formula & symmetry & case & functional & remark & result \\
\hline
[TiF$_2$(H$_2$O)$_4$]+ in aqueous media & - & octahedral, doublet & B3LYP-D4/C-PCM with 12 explicit outer waters & - & mean Ti–F bond distance 1.916 Å; ⟨r(Ti–OH2)⟩ 2.119 Å; number of H-bonds donated by the solute to the outer waters 8; number of hydrogen bonds donated to the solute by outer-shell water molecules 3 \\
Cu9S5 & R-3m & r2SCAN structure & LAK & - & ρ₀λ product along a (constant mean free path approximation) 23.8 ×10⁻¹⁶ Ω m²; ρλ along the c axis at constant λ 71.8 ×10⁻¹⁶ Ω m²; constant-mean-free-path ρλ (harmonic mean over the three principal axes) 30.6 ×10⁻¹⁶ Ω m² \\
the reaction CNH2* → CNH* + H* on Cu(111) & - & - & rev-vdW-DF2 & not checked against measurements & reaction energy for separately adsorbed reactants and products 0.10 eV \\
a-SiO$_2$ (normal density, bond-switching model) & - & one CO2 molecule, at one cell's lowest site, centred 3.04 Å from the nearest atom of the undisturbed glass, closest contact C to O 3.04 Å & r2SCAN on r2SCAN+rVV10 geometries & not checked against measurements; the glass is a bond-switching model & energy of solution from the gas phase (negative if energetically favourable) -0.24 eV \\
amorphous phase of In-Ga-Zn-O with 10:1:1 cation stoichiometry & - & In atom (bonded to 5 O; 3.21 Å from the defect) at interstitial H (charge +1; as a hydroxyl; nearest metals In at 2.6 Å, In at 2.7 Å, In at 2.8 Å, Ga at 3.0 Å and In at 3.2 Å) & r²SCAN & such values missed their lab check, which had only other elements; a learned potential made the glass & ¹¹⁵In NQCC (C_Q) -138 MHz; quadrupolar asymmetry parameter η$_Q$ 0.45 \\
β-Si3N4 & P63/m & B on Si's site next to C on Si's site, charge 0, spin 1/2, about C1 symmetry, nucleus: N with 3 Si at 1.75 to 1.76 Å, 2.78 Å from the atom with the most spin & HSE & - & a$_{iso}$(¹⁴N) 6.22 MHz; ¹⁴N anisotropic hyperfine constant b (A∥ = a + 2b) 3.95 MHz; ¹⁴N NQCC -1.95 MHz; electric field gradient asymmetry parameter 0.22; spin density integrated over the atom's Voronoi cell 0.067 electrons; s-orbital spin population in the atom's PAW sphere 0.003 electrons \\
the gas-phase reaction HfF2Cl2 → HfF2Cl + Cl & - & - & a collision-limit estimate on PBE0-D3(BJ) & not checked against measurements & log10 of an upper bound on the high-pressure rate constant in s⁻¹ at 200 °C -38.4; log10 of an upper bound on the high-pressure rate constant in s⁻¹ at 300 °C -28.8; log10 of an upper bound on the high-pressure rate constant in s⁻¹ at 400 °C -22.0 \\
am-InGaZnO$_4$ & - & Zn atom (neighbours O at 1.97, 2.05, 2.12 and 2.15 Å; H at 1.70 Å; nearest metal Ga at 2.87 Å; 1.7 Å from the defect) at interstitial H (charge -1; as H on metal; nearest metals Zn at 1.7 Å, Ga at 1.9 Å, In at 3.0 Å, In at 3.3 Å and Zn at 3.4 Å) & HSE06 on r2SCAN geometries & such values missed their lab check; a learned potential made the glass; usually not the lowest form at this charge & nuclear quadrupole coupling constant C_Q of ⁶⁷Zn -13.2 MHz; quadrupolar asymmetry parameter η$_Q$ 0.64 \\
W(CH) on W(110) & - & - & optB88-vdW//rev-vdW-DF2 & the same calculation in rev-vdW-DF2 missed its lab check & formation energy relative to W(s), CH$_4$(g) and H$_2$(g) 1.55 eV \\
B-Ta$_2$O$_5$ & - & $\mathrm{Si_{i}}$ center, in the growth that favours it most, with chemical potentials relative to the elements of -0.85 eV for Si & r2SCAN with HSE06 band edges + a polaron self-interaction correction & a lower state may be missing; not checked against measurements & formation energy at the VBM for charge state +3 -9.44 eV \\
an isolated pair of neutral B and W atoms & - & lowest electronic state found, relative to the separate atoms & scalar-relativistic LDA & not checked against measurements; lacks spin-orbit coupling, which matters here & potential energy of interaction with the atoms 0.7 Å apart 184.5 eV; potential energy of interaction with the atoms 0.8 Å apart 107.5 eV; potential energy of interaction with the atoms 0.9 Å apart 62.76 eV; potential energy of interaction with the atoms 1 Å apart 36.64 eV; potential energy of interaction with the atoms 1.1 Å apart 20.84 eV; potential energy of interaction with the atoms 1.2 Å apart 11.23 eV \\
amorphous organosilicate dielectric (SiCOH) averaging 0.67 methyl groups per silicon atom (simulated as Si$_{27}$C$_{18}$O$_{45}$H$_{54}$) & - & reaction Si-O + H2 → Si-H + H-O of one molecule with one Si-O bond, at one 1.63 Å bond picked for a low product, with the attacked Si bonded to 3 O and 1 C, and the leaving O to 2 Si at an angle of 140° to the bond & transition-state theory on r2SCAN+rVV10 & not checked against measurements; the glass is a bond-switching model; no tunnelling or back reaction & log10(A/s⁻¹) at 900 °C (ZPE term included in A) 9.1 \\
SiC & P6$_3$mc & γ-line for a rigid shift of 1/3[-1-123] on the (11-22) plane, between atomic planes 0.99 Å apart & r²SCAN & not checked against measurements & γ$_{usf}$ with in-plane atomic positions held fixed and relaxation along the plane normal 5277 mJ/m²; normalised shear displacement at the peak of the γ-line, out-of-plane relaxation only 0.75; τ$_{max}$ (relaxed only along the normal) 61.65 GPa \\
Si(111):H (one H per top Si atom) after 7.8 nm⁻² of the H is displaced by F & - & removal of one surface atom as SiF2(g), 1.15 nm² cell & r2SCAN+rVV10 & not checked against measurements; an upper bound & E$_{rem}$, lowest value among the sites found, any ligands sourced from the surface 5.18 eV \\
the aqueous cleavage of the Si-N bond of Si(NHSiH3)2(NH2)-NHSiH3 (a cluster model of silicon nitride) by HF2⁻ & - & 3 further explicit waters, etchant at 1 mol/L, associative path & PBE0-D3(BJ)/SMD//B3LYP-D4 & this method missed its lab check; probably overstates the barrier, as another protonated group would leave first; ωB97M-V's Si-N barriers are far below those from measured etch rates & Gibbs free energy barrier at 25 °C (largest rise from the reactants or any preceding minimum) 68.6 kJ mol⁻¹; lg(k/s⁻¹) per bond from Eyring theory at 25 °C and c(etchant) = 1 mol/L 0.8 \\
Co & P6$_3$/mmc & freestanding 1.78-nm-thick (0001)-oriented thin film, 9 atomic layers, 300 K, current along [1-100] & GGA-PBEsol & not checked against measurements & ballistic electrical conductance per unit transverse length 26.2 G₀/nm; Sharvin conductance per unit cross section G$_{Sh}$/A 1.14 ×10¹⁵ S/m²; (G$_{bal}$/A)/(G$_{bal}$/A)_bulk 1.05; bulk-normalized conductivity (CRTA, same τ as bulk) 1.07; ratio of majority-spin to total ballistic conductance 42 % \\
clean Rh(111) & - & ordered monolayer of the thiol C18H38S (R-SH → RS* + ½ H2, R = octadecyl), 5.36 molecules per nm², 1 per cell & rev-vdW-DF2 & not checked against measurements & SAM formation energy per molecule vs the unfunctionalized surface and gas-phase precursor (negative if exothermic) -3.24 eV; area-normalized reaction energy with respect to the uncoated substrate and the vapor (negative values favorable) -17.4 eV/nm²; work function of the bare surface 5.46 eV \\
ZrSiO$_4$ in non-crystalline form & - & reaction Si-O + H2O → Si-OH + H-O of one molecule with one Si-O bond, at one 1.64 Å bond picked for a low transition state, with the attacked Si bonded to 4 O, and the leaving O to 1 Si and 2 Zr at angles of 100° and 137° to the bond & PBE0-D3(BJ) on r2SCAN+rVV10 geometries & a learned potential made the glass & computed zone-center band gap of the bare supercell before adding the molecule 6.17 eV; computed E$_g$(Γ) of the cell in the reactant complex 6.16 eV \\
surface-hydroxylated m-ZrO$_2$(-111) (4.5 OH_br/nm²) & - & surface O atom (bonded to H and Zr, and to Si of the adsorbate; donating an H bond to Cl; 0.5 Å above the adsorbate-free surface's top heavy atom) beside reacted SiMe3Cl (split into C3H9Si (on O) and Cl (on Zr)), coverage 0.75 per nm² & r2SCAN+rVV10 & other products may be lower & oxygen–hydrogen bond length 1.00 Å; oxygen–zirconium bond length 2.27 Å; r(O_surf–Si_ads) 1.70 Å; H···Cl distance of the donated hydrogen bond 1.99 Å \\
bond-breaking step that turns adsorbed SiFI2 into adsorbed SiI2 plus fluorine adatom on Ni/Si-terminated NiSi(111) & - & - & RPBE//rev-vdW-DF2 & not checked against measurements; the surface itself rearranges; a bond is so stretched that an adsorbate may be little more than its pieces & reaction energy for separately adsorbed reactants and products -0.61 eV \\
amorphous HfO$_2$ with 6.7 OH/nm² & - & hexanethiol adsorbed, 1.19 nm² cell & r2SCAN+rVV10 & one patch of a glass that a learned potential made & dipole moment change per cell upon adsorption (positive end outward = positive) 0.06 e Å; zero-point vibrational energy correction to E$_{ads}$ 0.04 eV; harmonic adsorption entropy at 250 °C and 1 bar -192 J/(mol K) \\
alpha-Al$_2$O$_3$ & - & $\mathrm{Sn_{Al}}$ center, charge +1, no free-carrier scattering, 1e20 defects/cm³, averaged over directions & HSE06 (partly with r2SCAN force constants) + T-matrix and Boltzmann transport & the same calculation in r2SCAN missed its lab check on dopants that give free carriers; the defect's scattering is probably a little low & κ$_L$ (300 K, defect IFC perturbation only) 34.8 W m-1 K-1 \\
bixbyite In2O3 & Ia-3 & Br on O's site, in its lowest form at each charge & HSE & the supercell may bias an open shell's anisotropy; not checked against measurements & CTL (+2/+1) referenced to the valence band edge, cell volume changed hydrostatically by -1.5% 0.348 eV; CTL (+2/+1) referenced to the valence band edge, cell volume changed hydrostatically by +1.5% 0.393 eV; defect level (+2/+1) above E$_v$ with -2% biaxial strain in the (001) plane, in the energetically preferred orientation 0.408 eV; defect level (+2/+1) above E$_v$ with +2% biaxial strain in the (001) plane, in the energetically preferred orientation 0.409 eV; (+2/+1) charge transition level above the VBM at -1% strain under uniaxial stress along [110], most favorable defect orientation 0.333 eV; (+2/+1) charge transition level above the VBM at +1% strain under uniaxial stress along [110], most favorable defect orientation 0.354 eV \\
cluster of 6 Ni atoms on freestanding single-layer MoS$_2$ with one S vacancy per 16 top-layer S sites & - & lowest form found, unreacted with the surface & r2SCAN+rVV10 & this method missed its lab check & formation energy per metal atom (reference: bulk metal) 1.18 eV; E$_{bind}$ per atom, free-atom reference (positive = stable) 3.66 eV \\
isolated neutral Cl–Ga diatomic system & - & lowest electronic state found, classical scattering by the repulsive part of the potential, by centre-of-mass energy & scalar-relativistic LDA & not checked against measurements & transport cross section at 100 eV 3.30 Å²; transport cross section at 300 eV 1.93 Å²; transport cross section at 1000 eV 1.00 Å²; transport cross section at 3000 eV 0.481 Å² \\
antipolar orthorhombic (Pbca) Hf0.5Zr0.5O2 with La on 6.25% of the cation sites and compensating vacancies on 1.56% of the O sites & - & clamped to the polar phase's (001) plane at +1% biaxial strain, in its own lowest orientation, one quasi-random Hf15Zr15La2O63 cell & r²SCAN & not checked against measurements & computed band gap (counting any defect levels) 4.17 eV \\
zinc blende GaAs & F-43m & $\mathrm{N_{i}}$ center, charge 0, spin 1/2, about C2v symmetry, nucleus: As with 1 N at 1.78 Å and 2 Ga at 2.41 Å, with the most spin & r2SCAN on HSE06 geometries & - & ⁷⁵As NQCC -91.6 MHz; spin density integrated over the atom's Voronoi cell 0.642 electrons \\
Al$_2$Lu & Fd-3m & $\mathrm{O_{i}}$ center & RPBE + defect scattering theory & not checked against measurements & residual resistivity per atomic percent in the dilute limit 23.3 μΩ cm per at.% \\
Ce-doped m-Hf$_{0.5}$Zr$_{0.5}$O$_2$ (P21/c), 12.5 cat% Ce & - & clamped to the polar phase's (001) plane at +2% biaxial strain, in its own lowest orientation, one quasi-random Hf14Zr14Ce4O64 cell & DFT-LDA & not checked against measurements & smallest of the three pseudocubic lattice parameters 5.146 Å; intermediate pseudocubic lattice constant 5.151 Å; pseudocubic long-axis length 5.335 Å \\
wurtzite AlN alloyed with Ca and Ti at 4.17% and 4.17% of the cation sites, respectively & - & stress-free, one quasi-random Al44Ca2Ti2N48 cell & r2SCAN+rVV10 & - & cell volume per cation 21.36 Å3; axial ratio 1.591; ū (cell-averaged internal parameter) 0.3833 \\
reaction MoCp(CO)2(NO)* → Mo(CO)2(NO)* + (Cp)* on Mo(110) precovered with 4.6 H per nm² & - & 1.75 nm² cell & harmonic transition-state theory on RPBE//rev-vdW-DF2 & DFT didn't follow the whole path; may be too fast, as any rise to the separated fragments isn't counted & log10(k$_f$/s⁻¹) at 200 °C -16.5; log10(k$_f$/s⁻¹) at 300 °C -11.2; log10(k$_f$/s⁻¹) at 400 °C -7.5; base-10 logarithm of the reaction probability per incident gas molecule at 300 °C, if not blocked by the layer -1.9 \\
aqueous cleavage of the Si-C bond of Si(OH)3-CH2Cl (a cluster model of a low-k film, as made or after a plasma) by water & - & 3 further explicit waters, in pure water, associative path & r2SCAN-D4/SMD//B3LYP-D4 & this method missed its lab check; in ωB97M-V/SMD it lies below a neighboring minimum, so is no barrier from that side & ΔG‡(TS1) vs. separated reactants (Si–O formation, 25 °C) 53.7 kJ mol⁻¹ \\